Computed values

adsorbed Si monomer on ML 1T-ZrS$_{2}$ | transition-state theory on r2SCAN+rVV10 (remark: this method missed its lab check on barriers; may depend on the cell and k-mesh) | Γ$_{hop}$ per path in the easiest direction at 25 °C: 1500 s⁻¹ | Γ$_{hop}$ per path in the easiest direction at 100 °C: 130000 s⁻¹ | Γ$_{hop}$ per path in the easiest direction at 250 °C: 1.9e+07 s⁻¹ | Γ$_{hop}$ per path in the easiest direction at 400 °C: 3.2e+08 s⁻¹
rutile titanium dioxide (space group P4$_{2}$/mnm, no. 136), $\mathrm{Pt_{Ti}}$ defect, charge +1, spin 1/2, about C1 symmetry, nucleus: Pt with 6 O at 1.90 to 1.99 Å, part of the defect, 1.9 Å from the atom with the most spin | PBEsol on HSE06 geometries (remark: transition-metal guests' couplings missed their lab check; much of the isotropic part may be the PAW potential's error; the orbital term is left out, and may be large) | isotropic hyperfine interaction a$_{iso}$ with platinum-195: -460 MHz
monoclinic hafnium oxide (space group P2$_{1}$/c, no. 14), nearest-neighbor $\mathrm{Al_{Hf}}$–$\mathrm{Al_{Hf}}$ pair, total magnetic moment 0 μB for q = 0 and 1 μB for q = -1, metastable configuration at q = -1 | HSE06 hybrid DFT (remark: a lower electronic state was found; one charge is never the lowest (negative U); the host also self-traps holes; from an extrapolated curve; such barriers missed their lab check, and real ones can be far lower) | nonradiative hole capture barrier in the Marcus approximation, charge state -1 before capture: 0.09 eV
Cu2Al3 (space group P-3m1), free-standing 1.84 nm thick (10-10) film, 16 atomic layers, both faces Al-terminated, 300 K, current along [1-210] | r2SCAN meta-GGA (remark: not checked against measurements) | G$_{ball}$/W (ΔE$_{F}$ = -0.2 eV): 13.2 G₀/nm | G$_{ball}$/W (ΔE$_{F}$ = -0.1 eV): 13.5 G₀/nm | G$_{ball}$/W (ΔE$_{F}$ = +0.1 eV): 14.3 G₀/nm | G$_{ball}$/W (ΔE$_{F}$ = +0.2 eV): 13.7 G₀/nm
alpha-quartz silica, nearest-neighbor $\mathrm{Ga_{Si}}$–$\mathrm{C_{O}}$ pair, lowest-energy configuration for each charge state | r2SCAN meta-GGA (remark: the pair may not be bound; the supercell may bias an open shell's anisotropy; depends on the cell's size; not checked against measurements) | lowest diagonal component of the elastic dipole tensor in its principal axes, for charge state -2 and a Fermi level at the valence band edge (positive if it swells the crystal): -13.6 eV | middle eigenvalue of the elastic dipole tensor, charge state -2, E$_{F}$ at the valence band maximum (positive for lattice expansion): 5.9 eV | largest eigenvalue of the defect force-dipole tensor at charge -2, with the Fermi level at the valence band edge (positive when the defect expands the lattice): 8.0 eV
bare Rh(111), band of the in-plane vibration of H bonded to three Rh (the lower in wavenumber of 2 such; one mode per cell) at the reacting site before the step OMe* + H* → MeOH (earlier: MeOH dissociates at a bond to H), 1.0 nm² cell | DFT (PBEsol) (remark: such values missed their lab check in r2SCAN+rVV10) | vibrational frequency in the harmonic approximation: 752 cm^-1
amorphous Ga-Zn oxide (Ga:Zn = 1:5), O atom (bonded to 1 Ga and 3 Zn; 3.87 Å from the defect) at an O vacancy (charge 0; the missing O was bonded to 1 Ga and 3 Zn; nearest metals Ga at 1.5 Å, Zn at 1.6 Å, Zn at 2.7 Å, Zn at 2.8 Å and Zn at 3.1 Å) | LAK on r2SCAN geometries (remark: such values missed their lab check; a learned potential made the glass) | ¹⁷O C_Q: 2.72 MHz
In–O bond cleavage in InF$_{2}$(H$_{2}$O)-OIn(OH)$_{2}$(H$_{2}$O) (a cluster model of In$_{2}$O$_{3}$) by HF$_{2}$⁻ in aqueous solution, plus 3 explicit H2O, etchant conc. 1 M, route beginning with attachment of the incoming group to the metal | ωB97M-V/SMD//B3LYP-D4 (remark: this method missed its lab check; includes the metal's uptake of water; the metal may hold too few waters; forms with a further bridge, which can be much lower, were left out) | G(TS4) − G(separated reactants) for In-O cleavage at 25 °C: -57.8 kJ mol⁻¹ | ΔG of the product complex vs. separated reactants (25 °C): -76.5 kJ mol⁻¹
4H-SiC (space group P63mc), Mg on Si's site next to a vacancy of C, 4H polytype, charge 0, on the C site with 4 Si at 1.88 to 1.90 Å and the Si site with 4 C at 1.88 to 1.89 Å, atom: Mg with 3 C at 2.08 to 2.10 Å, part of the defect | r2SCAN ΔSCF (remark: such values missed their lab check, which had only other elements; the frozen core may make Mg's shifts 10 to 20% too large) | Mg 2p XPS chemical shift vs. Mg on the Si site (q = -2): 1.68 eV | Mg 2p BE shift due to initial-state effects, relative to the Mg-on-Si defect at q = -2: 1.71 eV | final-state component of the Mg 2p CLS (vs. Mg_Si with q = -2): -0.03 eV
gas-phase reaction Cu(acac) → Cu + acac, acac: acetylacetonato | CCSD(T)//PBE0-D3(BJ) (remark: not checked against measurements; the program warned about an electronic state) | BDE_298: 353.7 kJ mol⁻¹
gaseous ReF6, name: rhenium hexafluoride | binary-encounter-Bethe (BEB) theory on G0W0 levels//ωB97X-D3(BJ) (remark: not checked against measurements) | maximum total electron-impact ionization cross section: 11.1 Å² | electron ionization (EI) cross-section peak energy: 118 eV
ligand-exchange pathway from IrH$_{3}$F$_{3}$ + AlH$_{3}$ to IrH$_{4}$F$_{2}$ + AlH$_{2}$F in the gas phase | transition-state theory with Eckart tunneling on PBE0-D3(BJ)//ωB97X-D3(BJ) (remark: not checked against measurements; in ωB97M-V at 300 °C it's limited by collisions, so only an upper bound; a species has a lower, rearranged form; overstated, as the saddle lies below the reactants; the pair may be trapped as a complex; strong spin-orbit coupling is left out; a species is a high-lying quartet, not what would really form) | log10 rate constant (cm3 molecule-1 s-1, 100 °C, high-P limit): -9.4 | log10 rate constant (cm3 molecule-1 s-1, 200 °C, high-P limit): -9.3 | log10 rate constant (cm3 molecule-1 s-1, 300 °C, high-P limit): -9.3 | log10 rate constant (cm3 molecule-1 s-1, 400 °C, high-P limit): -9.2
bare α-Al$_{2}$O$_{3}$ (0001) substrate, surface O atom (bonded to 2 Al, and to C of the adsorbate; 0.4 Å above the adsorbate-free surface's top heavy atom) beside intact adsorbed dicobalt hexacarbonyl tert-butylacetylene, surface coverage 0.73 nm⁻² | r2SCAN on r2SCAN+rVV10 geometries (remark: a bond of the surface opens) | ground-state Bader charge of O: -1.41 e | Bader charge of O with the core hole (hole charge included): -0.84 e
decomposition of chemisorbed or physisorbed SiIN(CH$_{3}$)$_{2}$ to surface-bound SiN(CH$_{3}$)$_{2}$ and I on Si/Ti-terminated Ti$_{5}$Si$_{3}$(0001) | harmonic transition-state theory on RPBE//rev-vdW-DF2 (remark: the program warned about an electronic state) | log10 k$_{fwd}$ (s⁻¹) at 200 °C: 3.6 | log10 k$_{fwd}$ (s⁻¹) at 300 °C: 5.2 | log10 k$_{fwd}$ (s⁻¹) at 400 °C: 6.3 | lg(k$_{rev}$/s⁻¹) at 300 °C, site-normalised, unit coverages: -2.4
amorphous Ga$_{2}$O$_{3}$, O atom (bonded to 3 Ga at 1.83 to 1.92 Å), undefected host, quenched structure no. 8 | HSE06 on r2SCAN geometries (remark: such values missed their lab check; a learned potential made the glass) | ¹⁷O C_Q: 4.85 MHz
rutile germanium dioxide (space group P4$_{2}$/mnm, no. 136), nearest-neighbor $\mathrm{Al_{Ge}}$–$\mathrm{Al_{Ge}}$ pair, lowest-energy configuration for each charge state | HSE06 hybrid DFT (remark: the pair may not be bound; not checked against measurements) | relaxation volume for q = -2, E$_{F}$ at the VBM: 0.6 Å^3 | relaxation volume at charge -2, Fermi level at the bottom of the conduction band: -16.3 Å^3 | linear strain dependence of the formation energy under in-plane biaxial tension on (001), defect charge -2, Fermi level pinned at the valence band edge: -28 meV/% | dE_f/dε (uniaxial stress ∥ [100], tensile ε > 0, q = -2, E$_{F}$ = E$_{VBM}$): -8 meV/%
monoclinic zirconia (space group P2$_{1}$/c, no. 14), nearest-neighbor $\mathrm{Ti_{Zr}}$–$\mathrm{N_{O}}$ pair, charge 0, spin 1/2, on the O site with 3 Zr at a mean 2.09 Å, about C1 symmetry, nucleus: Ti with 6 O at 1.86 to 2.35 Å and 1 N at 1.96 Å, part of the defect, 1.96 Å from the atom with the most spin | PBEsol on HSE06 geometries (remark: not checked against measurements; this charge is never the stable one) | quadrupole coupling constant eQV_zz/h for titanium-47: -31.1 MHz
otherwise clean Si0.5Ge0.5(001)-2×1, strained to the lattice of Si (−2.0%), reaction SiH2Cl* → SiH2* + Cl* (decomposition of an adsorbed fragment; the group's Cl moves to a surface Si atom that is three or more bonds from its site, and its Si atom bonds to a surface Si atom that is two bonds from its site) at the two atoms of one dimer (Si-SiH2Cl and Si-Cl), 2.36 nm² cell | transition-state theory on HSE06-D3(BJ)//r2SCAN+rVV10 (remark: r2SCAN+rVV10 missed its lab check on barriers; a state with two lone dangling bonds may have a lower, spin-polarized form; one random arrangement of the alloy; the reference surface relaxed to a lower form) | common logarithm of the reaction rate constant over the barrier (s⁻¹) at T = 400 °C: 7.5 | common logarithm of the reaction rate constant over the barrier (s⁻¹) at T = 600 °C: 8.5 | common logarithm of the reaction rate constant over the barrier (s⁻¹) at T = 800 °C: 9.2 | common logarithm of the reaction rate constant over the barrier (s⁻¹) at T = 1000 °C: 9.6
hexagonal La2O3 (space group P-3m1), Fe on La's site, charge 0, spin 5/2, about C3v symmetry, nucleus: O with 5 La at 2.41 to 2.82 Å, 3.53 Å from the atom with the most spin, mean of 3 alike | r2SCAN on HSE06 geometries (remark: in a test radical the isotropic part was over 25% off the all-electron value) | ¹⁷O hyperfine coupling (A$_{xx}$ + A$_{yy}$ + A$_{zz}$)/3: -0.09 MHz | electron–nuclear dipolar coupling constant T for ¹⁷O (A∥ = A$_{iso}$ + 2T): -0.29 MHz
polar Pca2₁ Hf$_{0.5}$Zr$_{0.5}$O$_{2}$ containing Sr on 3.12% of cation sites together with compensating O-site vacancies on 1.56% of O sites, film orientation (111), biaxial strain 0%, one Zr$_{16}$Hf$_{15}$SrO$_{63}$ SQS, switching path: uniform, via tetragonal | HSE06 on r2SCAN+rVV10 geometries | calculated energy band gap (at the transition state): 5.4 eV
V_O with added F near the a-Al$_{2}$O$_{3}$/a-In$_{3}$GaZn$_{2}$O$_{8}$ interface, 6.7 angstroms inside the In$_{3}$GaZn$_{2}$O$_{8}$ (amorphous) from interface 2 | HSE06 hybrid DFT (remark: one site in one model; the defect moves or rebonds away from this site; a lower structure may be missing; includes a wider rearrangement of the stack; its depth differs with its charge; not checked against measurements) | ΔE$_{pass}$ relative to F$_{2}$ molecules, E$_{F}$ at mid-gap of a-In$_{3}$GaZn$_{2}$O$_{8}$ (negative = exothermic): -2.17 eV | defect passivation energy using HF precursor, 1/2 H$_{2}$ released, mid-gap Fermi level of amorphous In$_{3}$GaZn$_{2}$O$_{8}$ (negative = energy released): 0.73 eV
clean Pt(111), Si atom (in SiH3; bonded to 3 H, and to Pt of the surface) of the adsorbed product of the step SiH4 → SiH3* + H*, surface coverage 0.94 nm⁻² | r2SCAN on r2SCAN+rVV10 geometries (remark: the program warned about the relaxation's electronic state; the product may have lower forms) | ground-state Bader charge of Si: 2.48 e | Bader charge of Si with the core hole (hole charge included): 1.35 e | Bader electrons gained by the adsorbate upon core-hole creation (overestimates the charge transfer): 1.07
Ruddlesden-Popper Sr5Ti4O13 with 4 Pb for Sr in 2 formula units, lowest arrangement found, stress-free, space group P-1, the ideal Ruddlesden-Popper cell's axes a ≤ b | r2SCAN+rVV10 (remark: not checked against measurements) | lattice constant a: 3.892 Å | lattice parameter b: 3.965 Å | unit cell parameter c: 35.989 Å | V/Z: 277.12 Å^3 | average bond angle at anions shared by neighboring octahedra: 173.0 degrees | largest deviation of α, β or γ from 90°: 3.5 degrees
non-crystalline In–Ga–Zn oxide with [In]:[Ga]:[Zn] = 2:1:1, O vacancy with one H 3.2 Å away (charge 0; as H on metal; the missing O was bonded to 2 Ga and 1 Zn; the metals nearest to the vacant site are Ga at 1.8 Å, In at 1.9 Å, Zn at 1.9 Å, Ga at 3.2 Å and Ga at 3.3 Å) | HSE06 hybrid DFT (remark: not checked against measurements; a learned potential made the glass) | relative energy E$_{rel}$ (zero at the mean of the two neighboring charge states, positive for a never-stable form): 2.28 eV